{"compound": "Hf3Ta2NbN6", "space_group": "P3m1, #156", "method": "HSE06", "remark": "doubtful: it includes the strain energy of another functional's geometry", "formation energy per atom [eV atom⁻¹]": -1.53}
{"compound": "Rh5Co", "space_group": "Cmmm, #65", "method": "PBEsol", "formation energy per atom [eV atom⁻¹]": 0.05}
{"compound": "Ga2B2N3Sb", "space_group": "P3m1, #156", "method": "rev-vdW-DF2", "formation energy per atom [eV atom⁻¹]": -0.04}
{"compound": "Cu3Ge", "space_group": "I4/mmm, #139", "method": "PBEsol", "formation energy per atom [eV atom⁻¹]": -0.01}
{"compound": "Co2Fe2Ni3", "space_group": "Cm, #8", "method": "SevenNet-l3i5 (machine-learned potential)", "formation energy per atom [eV atom⁻¹]": -0.08}
{"compound": "PdAuAg2In6", "space_group": "P2", "method": "r²SCAN", "formation energy per atom [eV atom⁻¹]": -0.13}
{"compound": "LaCrCl2F4", "space_group": "I4/mmm, #139", "system": "ferromagnetic order", "method": "BLYP", "formation energy per atom [eV atom⁻¹]": -2.97}
{"compound": "ordered Ba0.5Ca0.5HfO3", "space_group": "Amm2, #38", "method": "LDA", "remark": "doubtful: it includes the strain energy of another functional's geometry", "formation energy per atom [eV atom⁻¹]": -3.70}
{"compound": "Ba2AgIn4Al3", "space_group": "P-4m2, #115", "method": "LDA", "formation energy per atom [eV atom⁻¹]": -0.36}
{"compound": "Ru3Si2B2", "space_group": "Cmmm", "method": "r²SCAN", "formation energy per atom [eV atom⁻¹]": -0.23}
{"compound": "Hf3Zr3RuBi2", "space_group": "P-62m, #189", "method": "HSE06", "remark": "doubtful: it includes the strain energy of another functional's geometry", "formation energy per atom [eV atom⁻¹]": -0.48}
{"compound": "HfPtS4", "space_group": "C2/m, #12", "method": "rSCAN", "remark": "doubtful: it includes the strain energy of another functional's geometry", "formation energy per atom [eV atom⁻¹]": -1.05}
{"compound": "SrZn2Sn2", "space_group": "P2_1/m, #11", "method": "PET-OMat-S (machine-learned potential)", "formation energy per atom [eV atom⁻¹]": -0.37}
{"compound": "TiMnTe4", "space_group": "C2/m, #12", "method": "MS0", "remark": "doubtful: it includes the strain energy of another functional's geometry", "formation energy per atom [eV atom⁻¹]": -0.52}
{"compound": "PbHg3Se3Te", "space_group": "Pmm2", "method": "AM05", "remark": "doubtful: it includes the strain energy of another functional's geometry", "formation energy per atom [eV atom⁻¹]": -0.24}
{"compound": "SrIn4Ge3", "space_group": "P4/mmm", "method": "r²SCAN", "formation energy per atom [eV atom⁻¹]": -0.12}
{"compound": "ordered Mg0.5Zn0.5S0.5Se0.5", "space_group": "R3m, #160", "method": "vdW-DF-cx", "remark": "doubtful: it includes the strain energy of another functional's geometry", "formation energy per atom [eV atom⁻¹]": -1.05}
{"compound": "Ta4InSnC2", "space_group": "P-6m2, #187", "method": "r²SCAN", "formation energy per atom [eV atom⁻¹]": -0.44}
{"compound": "ordered Rb1.5KLi0.5As", "space_group": "R-3m, #166", "method": "AM05", "remark": "doubtful: it includes the strain energy of another functional's geometry", "formation energy per atom [eV atom⁻¹]": -0.30}
{"compound": "MnIrCoGe", "space_group": "F-43m, #216", "method": "RPA@PBEsol", "remark": "doubtful: it includes the strain energy of another functional's geometry", "formation energy per atom [eV atom⁻¹]": -0.29}
{"compound": "Pd2InSn", "space_group": "P4/mmm", "method": "r²SCAN", "formation energy per atom [eV atom⁻¹]": -0.28}
{"compound": "LuV4Cu3O12", "space_group": "Im-3", "method": "GAM", "remark": "doubtful: it includes the strain energy of another functional's geometry", "formation energy per atom [eV atom⁻¹]": -1.58}
{"compound": "La4Pd3Rh", "space_group": "P-1, #2", "system": "ordering with P1 symmetry, 50% of pairs unlike", "method": "PET-MAD-S 1.6 (machine-learned potential)", "formation energy per atom [eV atom⁻¹]": -0.85}
{"compound": "MgPd5Hg2", "space_group": "I4/mmm, #139", "method": "GAM", "remark": "doubtful: it relaxed to a cell whose proportions differ from the given one's by over 8%", "formation energy per atom [eV atom⁻¹]": -0.27}